Simulation summary

Task: estimate the transition-state theory on rev-vdW-DF2//r2SCAN+rVV10 result for the reaction H* + H* → H2(g) (recombinative desorption) with one atom from each of two neighbouring top atoms that aren't dimerised (SiH-H and SiH-H) on H-terminated Si(001)-(2×1) under −3.0% in-plane strain (2.22 nm² supercell) (remark: r2SCAN+rVV10 missed its lab check on barriers; a lower path may exist).
Answer: lg(k/s⁻¹) at 400 °C -5.0, lg(k/s⁻¹) at 600 °C -0.8, lg(k/s⁻¹) at 800 °C 1.9 and lg(k/s⁻¹) at 1000 °C 3.8